With transition-state theory on RPBE//r²SCAN+rVV10, we obtain for the etch step (*Ge)(*GeH)2GeH + HF(g) → (*Ge)(*GeH)2GeF + H2(g) (HF replacing H) on slab of Ge(110) whose top-layer atoms are each capped with one H (1.36 nm² surface cell) (remark: r2SCAN+rVV10 missed its lab check on barriers) a decadic logarithm of the barrier-crossing frequency per vacant site in s⁻¹ from the gas at 1 Torr and 25 °C of -21.1, a decadic logarithm of the barrier-crossing frequency per vacant site in s⁻¹ from the gas at 1 Torr and 250 °C of -10.6 and a decadic logarithm of the barrier-crossing frequency per vacant site in s⁻¹ from the gas at 1 Torr and 600 °C of -4.9.

Calculations on the etch step SF6(g) → 3 F (each on 1 Re) + SF3 (near the surface, with no covalent bond to it), where the SF3 is held as a cation (SF6 breaking its S-F bond) on Re (0001) surface, no adsorbates (1.05 nm² surface cell) with transition-state theory on r²SCAN+rVV10 (remark: not checked against measurements) yield a common logarithm of the reaction frequency per free site in s⁻¹ at 250 °C, gas supplied at 1 Torr of 4.3, a common logarithm of the reaction frequency per free site in s⁻¹ at 600 °C, gas supplied at 1 Torr of 4.3, a log10(k/s⁻¹) from the adsorbed state at 25 °C of 10.4, a log10(k/s⁻¹) from the adsorbed state at 250 °C of 11.6 and a log10(k/s⁻¹) from the adsorbed state at 600 °C of 12.3.

Calculations on the reaction AsH3(g) → AsH2* + H* (dissociative adsorption) at the two atoms of one dimer (bare Si and bare Si) on clean Si(001)-2×1, with one Sn atom just under the site (2.36 nm² cell) with transition-state theory on rev-vdW-DF2//r²SCAN+rVV10 (remark: r2SCAN+rVV10 missed its lab check on barriers) yield a log10 of the number of barrier crossings per second per free site from the gas at 1 Torr, 400 °C of 3.8, a log10 of the number of barrier crossings per second per free site from the gas at 1 Torr, 600 °C of 3.5, a log10 of the number of barrier crossings per second per free site from the gas at 1 Torr, 800 °C of 3.4 and a log10 of the number of barrier crossings per second per free site from the gas at 1 Torr, 1000 °C of 3.3.

Calculations on the etch step (*Si)GeH3 + HF(g) → *SiH + GeH3F(g) (HF breaking the last Ge-Si back bond) on Si(111) whose top-layer Si atoms each carry one H (1.15 nm² surface cell) with transition-state theory on rev-vdW-DF2//r²SCAN+rVV10 (remark: r2SCAN+rVV10 missed its lab check on barriers) yield a common logarithm of the reaction frequency per free site in s⁻¹ at 25 °C, gas supplied at 1 Torr of -23.3, a common logarithm of the reaction frequency per free site in s⁻¹ at 250 °C, gas supplied at 1 Torr of -12.1, a common logarithm of the reaction frequency per free site in s⁻¹ at 600 °C, gas supplied at 1 Torr of -6.0 and a log10(k/s⁻¹) from the adsorbed state at 25 °C of -16.5.

Calculations on the etch step (*O)3Si(OH) + HF(g) → (*O)2SiF(OH) + *OH (HF breaking the Si-O back bond) on OH-covered amorphous SiO2 (4.1 nm⁻²) (site with one Si atom initially bonded to four O atoms (1.60, 1.63, 1.64, 1.64 Å), 1.45 nm² surface cell) with transition-state theory on ωB97M-V//r²SCAN+rVV10 with a CCSD(T) cluster correction (remark: r2SCAN+rVV10 missed its lab check on barriers; a higher saddle may lie on the way; one patch of a glass that a learned potential made; one site of one small amorphous model; the surface is metastable, as it has a lower form) yield a common logarithm of the reaction frequency per free site in s⁻¹ at 25 °C, gas supplied at 1 Torr of -12.9, a common logarithm of the reaction frequency per free site in s⁻¹ at 250 °C, gas supplied at 1 Torr of -6.4, a common logarithm of the reaction frequency per free site in s⁻¹ at 600 °C, gas supplied at 1 Torr of -2.9, a log10(k/s⁻¹) from the adsorbed state at 25 °C of -11.8, a log10(k/s⁻¹) from the adsorbed state at 250 °C of -1.5 and a log10(k/s⁻¹) from the adsorbed state at 600 °C of 4.0.

Calculations on the reaction O-AlMe2* + H2O → O-AlMe(OH)* + CH4 (co-reactant's ligand exchange; following O-H* + AlMe3 → O-AlMe2* + CH4; the grafted Al is bonded to one O and one OH of the surface) on a-InGaZnO4 surface, OH coverage 6.9 nm⁻² (1.16 nm² surface cell) with transition-state theory on ωB97M-V//r²SCAN+rVV10 (remark: r2SCAN+rVV10 missed its lab check on barriers; one patch of a glass that a learned potential made; other bonds change too; the barrier may be largely the molecule's release from another site) yield a log10 of the number of barrier crossings per second per free site from the gas at 1 Torr, 100 °C of -0.9, a log10 of the number of barrier crossings per second per free site from the gas at 1 Torr, 200 °C of -0.5, a log10 of the number of barrier crossings per second per free site from the gas at 1 Torr, 300 °C of -0.2, a log10 of the number of barrier crossings per second per free site from the gas at 1 Torr, 400 °C of 0.0, a log10(k/s⁻¹) from the adsorbed state at 100 °C of 0.5 and a log10(k/s⁻¹) from the adsorbed state at 200 °C of 3.0.

With transition-state theory on HSE06-D3(BJ)//r²SCAN+rVV10, we obtain for the reaction GeH2(g) + Cl* → GeH2Cl* (insertion in a surface bond) at a surface Ge atom next to Ge on Cl-terminated Si(001)-(2×1) (2.36 nm² surface cell) (remark: not checked against measurements; a barrierless path may exist) a log10 of the number of barrier crossings per second per free site from the gas at 1 Torr, 600 °C of 4.1, a log10 of the number of barrier crossings per second per free site from the gas at 1 Torr, 800 °C of 3.7, a log10 of the number of barrier crossings per second per free site from the gas at 1 Torr, 1000 °C of 3.5, a log10(k/s⁻¹) from the adsorbed state at 400 °C of 11.8, a log10(k/s⁻¹) from the adsorbed state at 600 °C of 12.0 and a log10(k/s⁻¹) from the adsorbed state at 800 °C of 12.0.

Calculations on the reaction PH3(g) → PH2* + H* (dissociative adsorption; PH2 goes to the Ga rest atom and H to the Ga adatom) at an adatom and the nearest rest atom (bare Ga and bare Ga) on clean GaN(0001)-2×2 with Ga adatoms (1.05 nm² cell) with transition-state theory on r²SCAN+rVV10 (remark: this method missed its lab check on barriers) yield a log10 of the number of barrier crossings per second per free site from the gas at 1 Torr, 900 °C of 4.7, a log10 of the number of barrier crossings per second per free site from the gas at 1 Torr, 1100 °C of 4.5, a log10(k/s⁻¹) from the adsorbed state at 700 °C of 9.7, a log10(k/s⁻¹) from the adsorbed state at 900 °C of 10.3 and a log10(k/s⁻¹) from the adsorbed state at 1100 °C of 10.7.

With transition-state theory on rev-vdW-DF2//r²SCAN+rVV10, we obtain for the reaction SiH2Cl2(g) → SiH2Cl* + Cl* (dissociative adsorption; SiH2Cl goes to the Si atom and Cl to the Ga atom) at the two atoms of one dimer (bare Si and bare Ga) on hydrogen-passivated (2×1) reconstruction of the silicon (001) surface, outside the reaction site (2.36 nm² surface cell) (remark: r2SCAN+rVV10 missed its lab check on barriers) a log10 of the number of barrier crossings per second per free site from the gas at 1 Torr, 400 °C of 1.3, a log10 of the number of barrier crossings per second per free site from the gas at 1 Torr, 600 °C of 1.5, a log10 of the number of barrier crossings per second per free site from the gas at 1 Torr, 800 °C of 1.6, a log10 of the number of barrier crossings per second per free site from the gas at 1 Torr, 1000 °C of 1.7, a log10(k/s⁻¹) from the adsorbed state at 400 °C of 9.5 and a log10(k/s⁻¹) from the adsorbed state at 600 °C of 10.1.

Calculations on the ligand transfer O* + MoF6 → O-MoF5* + F*, which hands F to a top Mo atom (originally bonded to 6 O) on bare α-MoO3(010) (1.29 nm² cell) with transition-state theory on rev-vdW-DF2//r²SCAN+rVV10 (remark: not checked against measurements; a higher saddle may lie on the way; a lower path may exist; the slab may be too thin) yield a common logarithm of the reaction frequency per free site in s⁻¹ at 150 °C, gas supplied at 1 Torr of -10.3, a common logarithm of the reaction frequency per free site in s⁻¹ at 250 °C, gas supplied at 1 Torr of -8.2, a common logarithm of the reaction frequency per free site in s⁻¹ at 350 °C, gas supplied at 1 Torr of -6.7, a log10(k/s⁻¹) from the adsorbed state at 150 °C of -1.4, a log10(k/s⁻¹) from the adsorbed state at 250 °C of 1.0 and a log10(k/s⁻¹) from the adsorbed state at 350 °C of 2.7.

With transition-state theory on rev-vdW-DF2//r²SCAN+rVV10, we obtain for the reaction O-ZnEt* + N2O → O-Zn(OEt)* + N2 (oxidant's insertion; following O-H* + ZnEt2 → O-ZnEt* + C2H6; the grafted Zn is bonded to one O and one OH of the surface) on hydroxylated wz-ZnO(0001) with 5.6 bridging OH per nm² (1.08 nm² surface cell) (remark: not checked against measurements; a structure isn't fully relaxed; the polar slab has an unscreened field) a log10 of the number of barrier crossings per second per free site from the gas at 1 Torr, 100 °C of -13.6, a log10 of the number of barrier crossings per second per free site from the gas at 1 Torr, 200 °C of -10.1, a log10 of the number of barrier crossings per second per free site from the gas at 1 Torr, 300 °C of -7.7, a log10 of the number of barrier crossings per second per free site from the gas at 1 Torr, 400 °C of -6.0, a log10(k/s⁻¹) from the adsorbed state at 100 °C of -6.1 and a log10(k/s⁻¹) from the adsorbed state at 200 °C of -2.1.

With transition-state theory on RPBE//r²SCAN+rVV10, we obtain for the reaction SiH2Cl2(g) + H* → SiH2Cl* + HCl(g) (exchange with a surface group; the two bonds swap partners) at a surface Si atom at a step's edge on H-covered 4H-SiC(000-1) with bilayer steps (2.62 nm² cell) (remark: not checked against measurements; a higher saddle may lie on the way) a log10 of the number of barrier crossings per second per free site from the gas at 1 Torr, 1100 °C of -7.7, a log10 of the number of barrier crossings per second per free site from the gas at 1 Torr, 1350 °C of -6.0 and a log10 of the number of barrier crossings per second per free site from the gas at 1 Torr, 1600 °C of -4.8.

With transition-state theory on r²SCAN+rVV10, we obtain for the ligand transfer O* + CF4 → O-CF3* + F*, which hands F to a top Hf atom (originally bonded to 6 O) on unmodified (-111) face of monoclinic-phase HfO2 (1.31 nm² surface cell) (remark: not checked against measurements) a common logarithm of the reaction frequency per free site in s⁻¹ at 150 °C, gas supplied at 1 Torr of -17.0, a common logarithm of the reaction frequency per free site in s⁻¹ at 250 °C, gas supplied at 1 Torr of -13.3, a common logarithm of the reaction frequency per free site in s⁻¹ at 350 °C, gas supplied at 1 Torr of -10.8, a log10(k/s⁻¹) from the adsorbed state at 150 °C of -11.2, a log10(k/s⁻¹) from the adsorbed state at 250 °C of -6.7 and a log10(k/s⁻¹) from the adsorbed state at 350 °C of -3.7.

With transition-state theory on ωB97M-V//r²SCAN+rVV10, we obtain for the reaction N-SiHCl2* + NH3 → N-SiHCl(NH2)* + HCl (co-reactant's ligand exchange; following N-H* + SiHCl3 → N-SiHCl2* + HCl; the grafted Si is bonded to one NH of the surface) on β-Si3N4(0001) surface with 6.0 NH2/nm² and 6.0 NH/nm² (1.50 nm² surface cell) (remark: r2SCAN+rVV10 missed its lab check on barriers; the products lie above the transition state) a log10 of the number of barrier crossings per second per free site from the gas at 1 Torr, 100 °C of 0.4, a log10 of the number of barrier crossings per second per free site from the gas at 1 Torr, 200 °C of 0.7, a log10 of the number of barrier crossings per second per free site from the gas at 1 Torr, 300 °C of 1.0, a log10 of the number of barrier crossings per second per free site from the gas at 1 Torr, 400 °C of 1.2, a log10(k/s⁻¹) from the adsorbed state at 100 °C of 8.9 and a log10(k/s⁻¹) from the adsorbed state at 200 °C of 10.0.

With transition-state theory on r²SCAN+rVV10, we obtain for the reaction HCl(g) → Cl* + H* (dissociative adsorption) at the two atoms of one dimer (bare As and bare As) on clean GaAs(001)-β2(2×4) (topmost dimer, cell area 2.55 nm²) (remark: this method missed its lab check on barriers; the saddle may be that of another motion) a log10 of the number of barrier crossings per second per free site from the gas at 1 Torr, 400 °C of -1.9, a log10 of the number of barrier crossings per second per free site from the gas at 1 Torr, 550 °C of -1.0, a log10 of the number of barrier crossings per second per free site from the gas at 1 Torr, 700 °C of -0.4, a log10 of the rate constant in s⁻¹ from an intermediate at 400 °C of -2.1, a log10 of the rate constant in s⁻¹ from an intermediate at 550 °C of 0.6 and a log10 of the rate constant in s⁻¹ from an intermediate at 700 °C of 2.5.

With transition-state theory on rev-vdW-DF2//r²SCAN+rVV10, we obtain for the ligand transfer F* + AlCl(CH3)2 → CH3* + AlFCl(CH3), which hands CH3 to a top La atom (originally bonded to 9 F) on LaF3 (0001) surface (1.33 nm² surface cell) (remark: r2SCAN+rVV10 missed its lab check on barriers; a higher saddle may lie on the way; a lower path may exist; the products lie above the transition state) a common logarithm of the reaction frequency per free site in s⁻¹ at 350 °C, gas supplied at 1 Torr of -6.0, a log10(k/s⁻¹) from the adsorbed state at 150 °C of -13.7, a log10(k/s⁻¹) from the adsorbed state at 250 °C of -8.8 and a log10(k/s⁻¹) from the adsorbed state at 350 °C of -5.4.